[r2SCAN] Be2HgZnSe4 (beryllium mercury zinc selenide) (P3m1): computed band gap = 0.96 eV
[r2SCAN] Li2Po (Fm-3m): static dielectric constant = 9.0
[PBEsol] ZnH4O2Br2 (C2/m): density = 3.474 g/cm³, mean distance to the nearest neighbour = 1.394 Å, lattice constant a = 7.753 Å, lattice constant b = 8.724 Å, lattice constant c = 3.774 Å, β of the conventional cell = 102.0 °
[PBEsol] Ga7NP3As3 (R3m): shear modulus (Hill average) = 42.23 GPa, Young's modulus (Hill average) = 108.0 GPa, elastic constant C11 = 136.9 GPa, elastic constant C12 = 61.88 GPa, elastic constant C13 = 41.75 GPa, elastic constant C33 = 170.7 GPa
[r2SCAN] La2AsTe (P4/mmm): volume = 32.0 Å³ per atom
[r2SCAN] ordered Mg0.25Zn0.75Te (R3m): lowest optical phonon at the zone centre (negative if imaginary) = 32.00 cm⁻¹
[PBEsol0] ScGaO3 (R-3): computed band gap = 6.92 eV
[HSE06] Al2InGa2As5 (aluminum indium gallium arsenide) (Cm), (010) biaxial strain, ε = -2.4%: volume = 23.2 Å³ per atom
[PBEsol+DMFT] intermetallic CoIrNi2Cu8 (I4/mmm): largest lasting moment of a d shell in the paramagnet = 1.220 μB, largest instantaneous moment of a d shell = 1.721 μB, mass enhancement of the quasiparticles = 2.141
[PET-OMat-S (machine-learned potential)] intermetallic NbMo3V8 (P-4m2): bulk modulus = 198 GPa
[r2SCAN] Zn2RhCu (P4mm): volume = 13.1 Å³ per atom
[HSE06] TlAuI2 (C2/m), -1% uniaxial strain along [001]: computed band gap = 2.30 eV